compound & space group & functional & remark & enthalpy of formation [eV atom⁻¹] \\
\hline
Cu$_{2}$STe & R3m & SevenNet-l3i5 (machine-learned potential) & - & -0.11 \\
Co2PdGeSi2 & P4/mmm & LDA & doubtful: it includes the strain energy of another functional's geometry & -0.32 \\
Mo$_{2}$VTiN$_{4}$ & P3m1 & PBEsol & - & -1.07 \\
La2PtAu & Pmc21 & PET-OMat-S (machine-learned potential) & - & -1.01 \\
TaTi3SiC2 & Cmcm & PBEsol & - & -0.84 \\
Al$_{5}$IrNi$_{2}$Co$_{2}$ & P2/m & PBEsol & - & -0.70 \\
Cd10SSeTe8 & C2/m & PBEsol & - & -0.28 \\
RhCo$_{2}$Fe & I-4m2 & LDA & doubtful & 0.05 \\